formula & symmetry & case & functional & remark & result \\
\hline
[Sn(H2O)5]²⁺ + C2H8N2 = [Sn(C2H9N2)(OH)(H2O)2]²⁺ + 2 H2O (aqueous) & - & ligand, in any protonation state: ethylenediamine & ωB97M-V/SMD//B3LYP-D4 with 12 explicit outer waters & this method missed its lab check; the method's mean absolute error on like measurements is 2.5 log units; a structure keeps a stray imaginary mode & log K for binding at 25 °C 9.0; standard reaction Gibbs energy at 25 °C -51.4 kJ/mol \\
amorphous In-Ga-Zn oxide (In:Ga:Zn = 3:2:1) & - & Zn atom (bonded to 4 O at 1.93 to 1.98 Å), defect-free, quenched sample 6 & r2SCAN with semicore states & such values missed their lab check; a learned potential made the glass & ⁶⁷Zn quadrupolar coupling constant C_Q -14.1 MHz \\
wurtzite zinc(II) oxide & P63mc, no. 186 & substitutional vanadium impurity at the Zn site, charge +1, spin 1, about C3v symmetry, nucleus: Zn with 4 O at 1.95 to 2.02 Å, 3.27 Å from the atom with the most spin, mean of 6 alike & DD-PBE0 on HSE06 geometries & the isotropic part lacks core polarization & ⁶⁷Zn isotropic hyperfine interaction A_iso 2.79 MHz; b(⁶⁷Zn) (hyperfine convention A∥ = a + 2b) 0.20 MHz \\
monoclinic ZrO2 (P21/c) alloyed with Y and W at 6.25% and 3.12% of the metal sites, respectively & - & 0 GPa, Zr29Y2WO64 quasirandom supercell, single configuration & r2SCAN+rVV10 & not checked against measurements & energy relative to the polar orthorhombic Pca2_1 phase -26.7 meV per formula unit \\
reaction Rh(acac)(cod)* → Rh(cod)* + acac* on Rh(100) & - & acac: acetylacetonate, cod: 1,5-cyclooctadiene & optB88-vdW//rev-vdW-DF2 & this method puts whole depositions too far uphill & ΔE_rxn (species adsorbed separately) -0.32 eV \\
monoclinic gallia & - & nearest-neighbor Fe_Ga–Mg_Ga pair, charge 0, spin 2, on the Ga site with 6 O at a mean 2.00 Å and the Ga site with 6 O at a mean 2.00 Å, about C1 symmetry, nucleus: Mg with 6 O at 1.99 to 2.16 Å, part of the defect, 3.05 Å from the atom with the most spin & r2SCAN on HSE06 geometries & the isotropic part lacks core polarization & isotropic hyperfine constant a(²⁵Mg) -0.58 MHz; b(²⁵Mg) = (A∥ − a)/2 -0.21 MHz \\
amorphous In-Ga oxide (In:Ga = 1:5) & - & O atom (of a hydroxyl; neighbours Ga at 1.86 Å (which has 4 O), Ga at 1.96 Å (5 O); H at 0.982 Å; 0.98 Å from the defect) at interstitial H (charge +1; as a hydroxyl; nearest metals Ga at 2.3 Å, Ga at 2.4 Å, Ga at 2.5 Å, Ga at 2.8 Å and Ga at 3.4 Å), 1 eV broadening, energy scale calibrated to ZnO's measured peak & r2SCAN with a full core hole & such values missed their lab check; a learned potential made the glass; includes a lasting rearrangement of the glass & E_onset (O K-edge, σ = 0.25 Mb) 534.17 eV; center of gravity of the O K-edge absorption from 528 to 548 eV 539.85 eV; X-ray absorption peak energy Ep (O K edge, 1st of 2 peaks) 535.5 eV; energy of the 2nd of 2 peaks in the O K-edge XANES 537.8 eV \\
Al(100) surface carrying 3.1 adsorbed iodine atoms per nm², with no termination before adsorption & - & reaction HI(g) → I(surface) + 1/2 H2(g), 1.27 nm² supercell & r2SCAN+rVV10 & this method missed its lab check; a rebuilt layer, which a real surface needn't reach & mean reaction energy between zero coverage and this coverage -1.53 eV \\
Si0.5Ge0.5(100)-(2×1), with one H on each dimer atom & - & etch step (*Si)2(*SiH)Ge(OH) + H2O(g) + H2O(g) → (*Si)2Ge(OH)2 + *SiH2 + H2O(g) (H2O breaking the Ge-Si dimer bond, with a second H2O as the proton's relay), at the Ge that starts bonded to O at 1.81, Si at 2.40, Si at 2.41 and Si at 2.46 Å, whose 2.46 Å bond breaks, 1.22 nm² cell & rev-vdW-DF2//r2SCAN+rVV10 & r2SCAN+rVV10 missed its lab check on barriers; a lower path may exist; one random arrangement of the alloy; the saddle may be that of another motion & Ea (from the adsorbed state) 1.46 eV; transition state energy ETS referenced to the free reactants 0.56 eV; reverse activation barrier with respect to the adsorbed final state 1.11 eV \\
zinc-blende cadmium telluride & - & nearest-neighbor In_Cd–H_i pair, q = 0, C3v & HSE06 at r2SCAN's lattice & - & length of the H–In bond at the defect center in a supercell of 64 lattice sites with single-k-point sampling 1.776 Å \\
(001)Ge/HfO2 structure & - & O atom (bonded to 1 P at 1.69 Å, 1 Ge at 1.93 Å and 1 Hf at 2.30 Å; bonded to the added P; 0.1 Å into the amorphous HfO2 from the interface) at a Ge dangling bond (backed by two Ge and one O) with P in place of the Ge (charge 0; 0.3 Å into the Ge from the interface) in a stack & r2SCAN ΔSCF on HSE06 geometries & atoms' shifts narrowly missed their lab check; one small model of the interface; includes a wider rearrangement of the stack & O 1s chemical shift from the average binding energy in the bulk-like region of the amorphous HfO2 in the absence of the defect 2.38 eV \\
Si4O5N2 on (001)-oriented Si & - & Si dangling bond (backed by three Si, a model of the Pb1 centre) near the interface, 1.0 Å into the Si from interface 2, total charge 0, reaction: Si-F → bare Si + F in a nearby bond & HISS + transition-state theory with a kT/h prefactor & one path at one site in one model; the bonds that change differ from those named; may include a change elsewhere in the stack; not checked against measurements & log10 of the forward rate in s⁻¹ at 125 °C -20.4; log10 of the forward rate in s⁻¹ at 400 °C -6.5 \\
Zn on an interfacial Si site (coincidence interface, Si-terminated CoSi2(111) / β-Si3N4(0001)) & - & on the most open Si position, 1 solute per 0.49 nm², 4:1 surface-cell ratio, 0° in-plane rotation, Si3N4 under -1.2% and -1.2% strain & DFT-r2SCAN & not checked against measurements; an idealized interface, with no sites tried inside the Si3N4; depends on the coverage, as the cell is narrow & E_seg relative to a substitutional site in bulk CoSi2 (negative if bound) -0.08 eV \\
fluorinated α-Al2O3(0001), with 10.2 F per nm² & - & ligand transfer F* + AlCl(CH3)2 → CH3* + AlFCl(CH3), which hands CH3 to a top Al atom (originally bonded to 2 O and 2 F; already with 2 CH3 in place of as many F), 1.37 nm² cell & transition-state theory on rev-vdW-DF2//r2SCAN+rVV10 & r2SCAN+rVV10 missed its lab check on barriers; a lower path may exist; the barrier may be largely the molecule's release from another site; the products lie above the transition state; the starting surface has a lower form & log10(k/s⁻¹) from the adsorbed state at 150 °C -21.0; log10(k/s⁻¹) from the adsorbed state at 250 °C -14.7; log10(k/s⁻¹) from the adsorbed state at 350 °C -10.5 \\
bare Ta(110) & - & N atom (bonded to 5 Ta of the surface) of reacted NF3 (split into N (on Ta) and 3 × F (on Ta)), coverage 0.81 per nm² & r2SCAN on r2SCAN+rVV10 geometries & other products may be lower & ground-state QTAIM charge of N -1.70 e; Bader charge on N in the core-hole state, including the charge of the hole -1.40 e; number of electrons gained by the adsorbate on core-hole formation from Bader analysis, which overestimates the charge transfer 0.70 \\
Co(CH2CHCH)(a) → Co(a) + CH2CHCH(a) on the (110) face of CoSi2 exposing both Co and Si & - & - & RPBE//rev-vdW-DF2 & the barrier may be far too high, as the top wasn't joined to the reactant; no saddle, as the path falls straight to the products & E_max(proposed path) − E(adsorbed reactant) 0.26 eV \\